crystal & case & theory & remark & result \\
\hline
the reaction Ir(acac)(CO)2* → Ir(CO)2* + acac* on Ir(111) precovered with 5.0 C2H5 per nm² & 1.61 nm² cell, acac: acetylacetonate & rev-vdW-DF2 & this method missed its lab check on clean surfaces' barriers; DFT didn't follow the whole path & forward activation barrier from the adsorbed reactant 3.14 eV; transition-state energy referenced to the vapour-phase reactant 1.73 eV; transition-state destabilization relative to the clean surface, both energies referenced to the gas (positive = less stable) 3.56 eV \\
the reaction CH3N(CH)CH2* → CH3NCH2* + CH* on Al-terminated Ni2Al3(10-11) & - & optB88-vdW//rev-vdW-DF2 & the same calculation in rev-vdW-DF2 missed its lab check & forward activation barrier from the adsorbed reactant 0.96 eV \\
the reaction MoCp(CO)2(NO)* → MoCp(CO)(NO)* + CO* on Mo(110) precovered with 6.8 O per nm² & 1.75 nm² cell & RPBE//rev-vdW-DF2 & an adsorbed state may be short-lived; the barrier may be too high, as the path starts above the reactants' lowest state & forward activation barrier from the adsorbed reactant 1.07 eV \\
reaction acac* → CH3CCHC(CH3)O* + O* on Al/Cu-terminated θ-CuAl2(101) & acac: acetylacetonate & r2SCAN+rVV10//rev-vdW-DF2 & the same calculation in rev-vdW-DF2 missed its lab check & forward activation barrier from the adsorbed reactant 0.46 eV \\
the reaction CH3C(CH)O* → CH3CCH* + O* on Co/Si-terminated CoSi2(110) & - & optB88-vdW//rev-vdW-DF2 & the same calculation in rev-vdW-DF2 missed its lab check & forward activation barrier from the adsorbed reactant 0.51 eV \\
the reaction CCHC(O)O* → CHC* + CO2* on Pt(111) & - & optB88-vdW//rev-vdW-DF2 & the same calculation in rev-vdW-DF2 missed its lab check & forward activation barrier from the adsorbed reactant 0.98 eV \\
the reaction SiBr2Cl* → SiBr2* + Cl* on Si-terminated HfSi(210) (axes b < c < a) & - & r2SCAN+rVV10//rev-vdW-DF2 & the same calculation in rev-vdW-DF2 missed its lab check & forward activation barrier from the adsorbed reactant 0.21 eV \\
reaction Ru(cod)(CO)3* → Ru(CO)3* + cod* on Ru(0001) precovered with 1.3 cod per nm² & 1.59 nm² cell, cod: 1,5-cyclooctadiene & r2SCAN+rVV10//rev-vdW-DF2 & the same calculation in rev-vdW-DF2 missed its lab check on clean surfaces' barriers; an adsorbed state may be short-lived; only an estimate, as no saddle converged & forward activation barrier from the adsorbed reactant 2.94 eV \\
the reaction CH2CCHC(CH2)OH* → CH2CCHC(CH2)O* + H* on Ni/Si-terminated NiSi(010) (axes b < a < c) & - & RPBE//rev-vdW-DF2 & - & forward activation barrier from the adsorbed reactant 0.88 eV; transition-state energy referenced to the vapour-phase reactant -1.19 eV \\
adsorbed CH$_{3}$CCHCCH$_{2}$ → adsorbed CH$_{2}$CCHCCH$_{2}$ + adsorbed H on η2-CuAl(001) with Al/Cu termination, lattice axes labelled so that b < c < a & - & rev-vdW-DF2 & this method missed its lab check & forward activation barrier from the adsorbed reactant 1.20 eV \\
reaction CoCp(CO)2* → Co(cyclo[CCHCHCHCH])(CO)2* + H* on Co/Si-terminated CoSi(100) precovered with 5.1 I per nm² & 1.56 nm² cell & optB88-vdW//rev-vdW-DF2 & the same calculation in rev-vdW-DF2 missed its lab check on clean surfaces' barriers; the barrier may be too high, as the path starts above the reactants' lowest state & forward activation barrier from the adsorbed reactant 0.83 eV; transition-state energy referenced to the vapour-phase reactant 0.22 eV; transition-state destabilization relative to the clean surface, both energies referenced to the gas (positive = less stable) 2.25 eV \\
SiHN(C(CH$_{3}$)(NCH$_{3}$))(CH$_{3}$)* → Me-amd* + SiH* on the Co(0001) surface & Me-amd: N,N'-dimethylacetamidinate & rev-vdW-DF2 & this method missed its lab check & forward activation barrier from the adsorbed reactant 0.22 eV \\
decomposition of adsorbed Si(CH$_{3}$)$_{3}$(OH) to adsorbed Si(CH$_{3}$)$_{2}$(OH) and adsorbed CH$_{3}$ on the W(110) surface & - & r2SCAN+rVV10//rev-vdW-DF2 & the same calculation in rev-vdW-DF2 missed its lab check & forward activation barrier from the adsorbed reactant 0.79 eV; transition-state energy referenced to the vapour-phase reactant -0.45 eV \\
the reaction NiCl2* → NiCl* + Cl* on Al/Ni-terminated NiAl(110) precovered with 7.5 Cl per nm² & 0.94 nm² cell & RPBE//rev-vdW-DF2 & an adsorbed state may be short-lived; the saddle has no imaginary mode on a rigid slab; the layer rearranges into a higher form than its reference, and a lower one may exist & forward activation barrier from the adsorbed reactant 0.12 eV \\
the reaction cyclo[CH(O)CHCHCHCH]* → (Cp)* + O* on Rh(100) & - & r2SCAN+rVV10//rev-vdW-DF2 & the same calculation in rev-vdW-DF2 missed its lab check & forward activation barrier from the adsorbed reactant 0.78 eV \\
reaction Si2Cl6* → 2 SiCl3* on Ni-terminated δ-Ni2Si(100) (axes b < a < c) precovered with 13.4 Si per nm² & 1.05 nm² cell & rev-vdW-DF2 & this method missed its lab check on clean surfaces' barriers; a lower path, on which other bonds change too, may exist; only an estimate, as no saddle converged & forward activation barrier from the adsorbed reactant 0.73 eV; transition-state energy referenced to the vapour-phase reactant 0.13 eV \\